rhombohedral Hf<sub>4</sub>Ti<sub>3</sub>N<sub>7</sub> (R3m) | MACE-MPA-0 (machine-learned potential) | bulk modulus 266 GPa